First-principles data

Within LDA, the (11-20) surface of CdHg3Te4 (R3m) (6.9 Å film) is found to have an ionization energy of 5.15 eV.